DFT results

r2SCAN+rVV10 gives a (011) slab of orthorhombic cesium mercury bromide (Cs3HgBr5) (space group Pnma, No. 62) (Br-terminated, with Br and Hg beneath) a surface energy of 0.20 J/m². r2SCAN gives a (010) slab of orthorhombic barium titanium oxide (Ba4Ti3O10) (space group Fmm2, No. 42) (BaO-terminated, with TiO2 beneath) a surface energy of 0.42 J/m².